With r²SCAN+rVV10, we obtain for F-covered Ag(111) at a coverage of 1.2 F atoms/nm², starting from the clean surface (periodic surface cell, 0.86 nm² in area) (remark: from a provisional projection) a pre-modification mean ICOHP of the Ag-Ag back bonds that survive, at surface Ag that becomes bonded to 1 added F of -0.62 eV and a ⟨ICOHP⟩ of intact Ag–Ag backbonds, after modification, surface Ag with 1 added F of -0.57 eV.